First-principles data

## monoclinic Mg2La2Cu2Si3Ge in C2, #5
r2SCAN results
average Cu-site bond length (8 nearest neighbors): 2.795 angstrom